{"formula": "ScPbPBr2", "sg": "P-6m2", "case": "at 1.5 GPa", "xc": "r2SCAN+rVV10", "a [Å]": 4.205, "lattice constant c [Å]": 10.96, "density [g/cm3]": 4.380, "mean distance to the closest neighbouring atom [Å]": 2.804, "d_min(P–first shell) [Å]": 2.428, "distance from phosphorus to the furthest atom in its first coordination sphere [Å]": 2.428}